Computed values

- double perovskite barium zinc tungstate(110), 2 O termination above Ba2ZnWO2, from the bulk band edges: hybrid DFT (HSE06) IP 7.1 eV
- α-zinc metaphosphate(100), a half-occupied layer of Zn termination above O: DFT (r2SCAN) filled surface-state position with respect to the VB maximum 0.27 eV, depth of empty surface states below the conduction band minimum 0.90 eV, mean in-plane tensile surface stress -0.6 N/m
- tetragonal sodium thiophosphate(101), a half-occupied layer of Na termination above Na, from the bulk band edges: DFT (r2SCAN) conduction band minimum below the vacuum level 1.8 eV
- w-aluminum nitride, (Y_Al–H_i) defect complex: PBE0 (+/−) transition level above the valence band 3.78 eV
- aragonite-type strontium carbonate, F_O, 4c site at fractional coordinates (0.1, 0.25, 0.59), growth optimized for forming this defect: r²SCAN with HSE06 band edges (remark: further charges may be stable) defect formation energy with E_F halfway between the VBM and CBM 2.29 eV
- YScMg2Ag4(0001) (R-3m, no. 166), a half-occupied layer of Ag termination above Mg: DFT (r2SCAN) E_vac − E_F 3.6 eV
- Tl2TiF6(01-11) (P-3m1, no. 164), 2 F termination above F: DFT (r2SCAN) perpendicular relaxation of the outermost fluorine atoms away from the slab's central plane -0.05 angstrom
- ThPSe(001) (P4/nmm, no. 129), Se termination above Th: DFT (r2SCAN) E_vac − E_F 4.3 eV
- antifluorite magnesium silicide, neutral V_Si, silicon-rich environment: DFT (r2SCAN) formation energy of the unrelaxed defect 2.65 eV, ΔM_net 0.0 μB
- GeF2 (P212121), (101) surface, ending in Ge over F: r²SCAN+rVV10 mean in-plane tensile surface stress 0.1 N/m
- wurtzite gallium nitride (P63mc, no. 186), (As_N–Be_Ga) defect complex: hybrid DFT (HSE06) (remark: As_N–Be_Ga(+4) can rearrange into a lower defect; As_N–Be_Ga(+4) has rearranged away from the named sites; As_N–Be_Ga(+4) may not be converged; As_N–Be_Ga can rearrange into a lower defect) pairing energy for (As_N-Be_Ga)⁴⁺ formed from As_N⁺ + Be_Ga⁰ + 3 h⁺ (energy released on pairing) 2.62 eV
- V9S8 (P1, no. 1): DFT (r2SCAN) formation energy relative to the convex hull 137 meV atom⁻¹, cohesive energy (E_coh) 4.97 eV atom⁻¹, crystal density 4.23 g/cc
- 24R-silicon carbide, C_i: r²SCAN with HSE06 band edges 0–0 transition energy for electron capture starting from charge state +2 1.62 eV, relaxation energy E_rel (electron capture, initial charge +2) 0.42 eV, mean phonon energy E_ph for capture of an electron by the +2 charge state 113 meV, lower limit of the Huang-Rhys parameter for electron capture at q = +2 3.7, classical electron capture barrier ΔE_b (initial charge +2) 0.86 eV, vertical emission energy for radiative electron capture by the +2 state 1.20 eV
- Ba4GeSiS8(100) (Pmc21, no. 26), S termination above Ba2GeS2, from the bulk band edges: r²SCAN+rVV10 conduction band minimum below the vacuum level 3.0 eV
- Bi4V2O11 (Cm): DFT (r2SCAN) volume per atom 14 A^3/atom
- BaSi6ON8 (Imm2), (010) surface, ending in 2 N over N, from the bulk band edges: hybrid DFT (HSE06) IP 6.8 eV